Relaxed structures from a DFT study of the reaction Si2H6(g) → Si2H5* + H* (dissociative adsorption) at the two atoms of one dimer (bare Si and bare Si) on clean Si(001)-2×1, with one Ga atom in the nearest like top site that isn't bonded to the site

They can include metastable forms and reference structures, such as a clean host or a free molecule. Learned potentials proposed many of the starting structures, and made any amorphous part.

A slab (GaH38Si113, net moment 1 μB), relaxed in r2SCAN+rVV10 with the first 64 atoms held:
152
Lattice="15.3748 0 0 0 15.3748 0 0 0 27.5" pbc="T T F"
H 1.922 0.789 6
H 5.766 0.789 6
H 9.609 0.789 6
H 13.453 0.789 6
H 1.922 3.055 6
H 5.766 3.055 6
H 9.609 3.055 6
H 13.453 3.055 6
H 1.922 4.633 6
H 5.766 4.633 6
H 9.609 4.633 6
H 13.453 4.633 6
H 1.922 6.899 6
H 5.766 6.899 6
H 9.609 6.899 6
H 13.453 6.899 6
H 1.922 8.476 6
H 5.766 8.476 6
H 9.609 8.476 6
H 13.453 8.476 6
H 1.922 10.742 6
H 5.766 10.742 6
H 9.609 10.742 6
H 13.453 10.742 6
H 1.922 12.32 6
H 5.766 12.32 6
H 9.609 12.32 6
H 13.453 12.32 6
H 1.922 14.586 6
H 5.766 14.586 6
H 9.609 14.586 6
H 13.453 14.586 6
Si 1.922 1.922 6.968
Si 5.766 1.922 6.968
Si 9.609 1.922 6.968
Si 13.453 1.922 6.968
Si 1.922 5.766 6.968
Si 5.766 5.766 6.968
Si 9.609 5.766 6.968
Si 13.453 5.766 6.968
Si 1.922 9.609 6.968
Si 5.766 9.609 6.968
Si 9.609 9.609 6.968
Si 13.453 9.609 6.968
Si 1.922 13.453 6.968
Si 5.766 13.453 6.968
Si 9.609 13.453 6.968
Si 13.453 13.453 6.968
Si 0 1.922 8.327
Si 3.844 1.922 8.327
Si 7.687 1.922 8.327
Si 11.531 1.922 8.327
Si 0 5.766 8.327
Si 3.844 5.766 8.327
Si 7.687 5.766 8.327
Si 11.531 5.766 8.327
Si 0 9.609 8.327
Si 3.844 9.609 8.327
Si 7.687 9.609 8.327
Si 11.531 9.609 8.327
Si 0 13.453 8.327
Si 3.844 13.453 8.327
Si 7.687 13.453 8.327
Si 11.531 13.453 8.327
Si 7.652 0.003 9.679
Si 11.565 0.002 9.694
Si 15.339 0 9.686
Si 3.882 3.846 9.695
Si 7.657 3.837 9.709
Si 11.56 3.84 9.688
Si 15.336 3.846 9.671
Si 3.892 7.688 9.672
Si 7.648 7.687 9.679
Si 11.564 7.689 9.693
Si 15.344 7.69 9.688
Si 3.875 11.529 9.685
Si 7.645 11.531 9.691
Si 11.572 11.532 9.671
Si 15.336 11.529 9.67
Si 3.883 15.373 9.669
Si 1.935 -0.001 10.937
Si 1.908 3.851 10.944
Si 1.944 7.684 10.936
Si 1.909 11.53 10.94
Si 9.619 11.516 10.937
Si 9.599 0.02 10.959
Si 9.621 3.832 10.992
Si 9.596 7.673 10.952
Si 5.761 0.002 11.114
Si 13.457 0.005 11.146
Si 13.458 3.855 11.113
Si 5.765 7.682 11.127
Si 13.457 7.692 11.14
Si 5.753 11.511 11.147
Si 13.457 11.527 11.111
Si 5.762 3.861 11.165
Si 9.623 13.454 12.246
Si 1.919 1.921 12.259
Si 1.921 5.769 12.275
Si 9.576 5.77 12.3
Si 1.932 9.608 12.257
Si 9.608 9.605 12.276
Si 1.916 13.453 12.264
Si 9.602 1.893 12.36
Si 5.737 1.907 12.531
Si 13.47 1.945 12.528
Si 13.45 5.767 12.531
Si 13.454 9.623 12.534
Si 13.474 13.435 12.523
Si 5.72 13.453 12.515
Si 5.775 5.796 12.573
Si 5.759 9.586 12.557
Si 7.752 13.439 13.734
Si 3.724 1.815 13.793
Si 7.717 1.916 13.823
Si 0.107 2.034 13.79
Si 0.103 5.665 13.778
Si 11.432 5.657 13.779
Si 3.733 5.902 13.814
Si 7.788 5.901 13.841
Si 3.729 9.475 13.817
Si 7.788 9.468 13.819
Si 0.119 9.713 13.755
Si 11.429 9.72 13.785
Si 0.105 13.333 13.802
Si 11.45 13.343 13.759
Si 3.72 13.558 13.804
Si 11.506 2.139 13.855
Si 10.751 0.058 14.507
Si 2.863 3.862 14.516
Si 2.854 11.513 14.526
Si 8.693 11.471 14.517
Si 0.974 15.373 14.529
Si 10.585 7.684 14.582
Si 0.908 7.69 14.651
Ga 8.71 3.895 14.751
Si 8.457 15.353 14.845
Si 0.64 3.85 15.229
Si 0.627 11.506 15.24
Si 10.915 11.544 15.241
Si 3.197 0.004 15.255
Si 3.206 7.686 15.324
Si 8.329 7.701 15.301
Si 11.083 3.916 15.355
H 15.326 7.994 16.222
H 11.759 7.389 16.32
H 14.925 5.897 17.375
H 12.316 9.465 17.445
Si 14.713 7.358 17.484
Si 12.456 7.993 17.523
H 0.111 7.939 18.607
H 11.799 7.457 18.739
